First-principles data

* Fm-3m K2PtCl6(110) on P213 RuSi(110): r2SCAN+rVV10 with HSE06 band edges valence band offset of K$_2$PtCl$_6$ with respect to RuSi -2.27 eV, conduction band offset of K$_2$PtCl$_6$ with respect to RuSi -0.0368 eV
* Al (100) (Fm$\bar{3}$m)/HfO$_2$ (100) (P4$_2$/nmc) interface, fit 4: r2SCAN+rVV10 shortest interatomic distance across the interface 1.86 Å, interfacial dipole 1.99 eV
* LiZnN (110) (F$\bar{4}$3m)/AlInP$_2$ (112) (P$\bar{4}$m2) [zincblende (110)] stack, fit 2: r2SCAN+rVV10 with HSE06 band edges valence band offset of LiZnN with respect to AlInP$_2$ 0.822 eV, conduction band offset of LiZnN with respect to AlInP$_2$ 0.534 eV
* Zr$_2$Se (100) (Pnnm)/Cu (110) (Fm$\bar{3}$m) interface, fit 2: r2SCAN+rVV10 work of separation (WoS) 2.05 J m-2, shortest interatomic distance across the interface 2.27 Å, ΔΦ (Zr$_2$Se relative to Cu) -0.573 eV
* Sc$_2$O$_3$ (110) (Ia$\bar{3}$)/Si$_3$Ge (112) (P$\bar{4}$m2) [diamond structure (110)] stack: r2SCAN+rVV10 with HSE06 band edges valence band offset of Sc$_2$O$_3$ with respect to Si$_3$Ge -3.61 eV, conduction band offset of Sc$_2$O$_3$ with respect to Si$_3$Ge 1.25 eV
* K$_2$Te (111) (Fm$\bar{3}$m)/Bi$_2$Te$_3$ (0001) (R$\bar{3}$m) interface: r2SCAN+rVV10 work of separation (WoS) 0.217 J m-2, shortest interatomic distance across the interface 3.43 Å, interfacial dipole -0.904 eV
* Pnma Ni2Si(001) on R-3m YOF(0001), fit 2: r2SCAN+rVV10 shortest interatomic distance across the interface 2.13 Å, interfacial dipole 0.893 eV
* alpha-AlAsO$_4$: r2SCAN calculated minimum vertical gap between the valence and conduction bands 5.08 eV